Calculated properties

rhombohedral Ca2IrB (R3m, no. 160), neutral vacant B site (Va_B), 28-atom cell
functional: DFT-HSE06
density of states within about 0.4 eV of the Fermi level: 0.450 states/eV per atom